ZrSn$_2$S$_6$, freestanding sheet, biaxially strained in plane by -1% by HSE06@PBE → ionization potential 7.19 eV
ZrSnS$_4$, freestanding sheet by LDA → ionization potential 6.64 eV
GeSe, freestanding sheet by r²SCAN → ionization potential 4.65 eV
GeBi$_2$STe$_3$, freestanding sheet by LAK (remark: doubtful) → ionization potential 5.28 eV
ordered W$_{0.5}$Mo$_{0.5}$Se$_2$, freestanding sheet by GGA-PBE → ionization potential 5.22 eV
ordered In$_{0.75}$Ga$_{0.25}$S, freestanding sheet by LDA (remark: doubtful) → ionization potential 6.57 eV
ordered WSe$_{1.5}$Te$_{0.5}$, freestanding sheet by HSE (remark: doubtful) → ionization potential 5.12 eV
PbO, sheet, -2.4% uniaxial strain in its plane, at right angles to a shortest lattice vector by HSE03 → ionization potential 5.34 eV
InTe, freestanding sheet by GGA-PBEsol → ionization potential 5.49 eV
CdBr$_2$, freestanding sheet by PBE0@PBE → ionization potential 8.40 eV
Ge2SeS, sheet by GGA-PBE → ionization potential 4.29 eV
MoO$_3$, freestanding sheet, biaxially strained in plane by +1.5% by GGA-PBE → ionization potential 8.57 eV
CdCl$_2$, freestanding sheet by GGA-PBE → ionization potential 8.04 eV
GeSb2SeTe3, sheet, -0.5% biaxial strain in its plane by HSE06@PBE (remark: doubtful) → ionization potential 4.81 eV
SnSe$_2$, freestanding sheet by GGA-PBE → ionization potential 6.04 eV
Sc4Se3Te3, sheet by revTPSS → ionization potential 5.50 eV